Within r2SCAN, Pd<sub>2</sub>Cu<sub>2</sub>Al<sub>3</sub> intermetallic in R-3m, no. 166 is found to have a D(E<sub>F</sub>) of 0.24 per eV per atom.
Within r2SCAN, MoCr<sub>2</sub>Pd<sub>9</sub> intermetallic in P4/mmm, no. 123 is found to have a magnitude of the Cr quadrupole coupling constant of 1.54 MHz and a max. NQR freq. (Cr) of 0.772 MHz.
Within r2SCAN, Ba<sub>3</sub>Hf<sub>2</sub>O<sub>5</sub>S<sub>2</sub> in I4/mmm, no. 139 is found to have a bandgap pressure coefficient α<sub>P</sub> of -20.7 meV/GPa, a calculated band-gap deformation potential dE_g/d ln V of 1.93 eV, a calculated change in the smallest direct energy gap per unit volumetric strain of 1.02 eV and a bulk modulus (K) of 93.1 GPa.
Within r2SCAN, Ba<sub>2</sub>Pt<sub>4</sub>CuAs<sub>3</sub> (barium platinum copper arsenide) in P-4m2, no. 115 is found to have a formation energy of -0.76 eV/atom.